First-principles data

| compound | space group | method | remark | energy of mixing from SrSnO3 and CaSnO3 in the Pm-3m structure [meV/atom] |
|---|---|---|---|---|
| cubic ordered Sr0.5Ca0.5SnO3 | Fm-3m, No. 225 | GGA-PBE | doubtful: the cell and its end members may not have kept one structure | 1.327 |